DFT results

Within PBEsol+D3(BJ), As-site P (next to 2 Al and 2 B) in tetragonal AlBAs<sub>2</sub> (space group P-4m2) (1 out of 16) is found to have a calculated widest gap near the Fermi level of 0.395 eV and a calculated gap between filled and empty levels of 0.395 eV.

Within HSEsol, a neutral Sc-on-Cu antisite in Sc4Pd2CuIn (space group R-3m) (32-atom cell) is found to have a density of states within about 0.4 eV of the Fermi level of 0.530 states/eV per atom.

pyrite-type GeN<sub>2</sub> was studied in HISS, where its calculated widest gap near the Fermi level equals 4.624 eV and its calculated gap between filled and empty levels equals 4.624 eV.

The (001) surface plane of orthorhombic LaNiGe<sub>2</sub> (space group Cmcm) (t<sub>film</sub> = 4.2 Å) was studied in DFT (LDA), where its calculated band gap equals 0.0 eV.